DFT results

According to r2SCAN+rVV10, an orthorhombic HfSi (110)/W (110) [Im-3m] stack has a work of separation of 4.21 J/m², a shortest distance across of 2.46 Å and a contact potential of -0.876 eV. According to r2SCAN+rVV10, P-3m1 SrZn2P2(0001) on R-3m KHoS2(0001) has a work of separation of 0.328 J/m², a shortest distance across of 3.29 Å and an interface dipole of 1.60 eV. According to r2SCAN+rVV10, Im-3m Na(100) on Pm-3m YAg(100), fit 4 has a work of separation of 1.22 J/m², a shortest distance across of 2.97 Å and a contact potential of -1.37 eV. According to r2SCAN+rVV10, a monoclinic MoO2 (100)/cubic ZnGa2O4 (111) stack (remark: this method failed a lab check: work of separation) has a work of separation of 1.63 J/m². At the r2SCAN+rVV10 level, a tetragonal AlInAs2 (100) [zincblende (110)]/rhombohedral CaSnF6 (01-12) stack shows a work of separation of 0.705 J/m², a shortest distance across of 1.85 Å and an interface dipole of 0.822 eV. According to r2SCAN+rVV10, a rhombohedral InSe (0001)/hexagonal MoTe2 (0001) stack, lattice match 2 has a work of separation of 0.246 J/m², a shortest distance across of 3.68 Å and an interface dipole of 0.0773 eV. According to r2SCAN+rVV10, Ta2C (01−11) with a Nb (110) overlayer has a work of separation of 4.21 J/m², a work of adhesion (at most twice the metal's surface energy) of 4.21 J/m², a contact angle of 45.7 degrees and a spacing of 2.16 Å. According to r2SCAN+rVV10, I4/mmm Sr3Ti2O7(001) on Pnma CaTiO3(010) has a work of separation of 2.76 J/m², a shortest distance across of 1.99 Å and an interface dipole of -3.02 eV. According to r2SCAN+rVV10, a cubic Ag (110)/cubic Mo3Ga (110) stack has a work of separation of 3.39 J/m², a shortest distance across of 2.70 Å and a contact potential of 0.283 eV. At the r2SCAN+rVV10 level, a hexagonal YSi2 (10-10)/cubic Mg3P2 (110) stack, lattice match 2 (remark: this method failed a lab check: work of separation) shows a work of separation of 0.955 J/m². At the r2SCAN+rVV10 level, a tetragonal CuBS2 (110)/InSe (0001) [P-6m2] stack shows a work of separation of 0.244 J/m², a shortest distance across of 3.36 Å and an interface dipole of -0.0362 eV. According to r2SCAN+rVV10, a cubic MgSc2S4 (100)/tetragonal SnO (001) stack has a work of separation of 0.201 J/m², a shortest distance across of 2.97 Å and an interface dipole of 0.980 eV.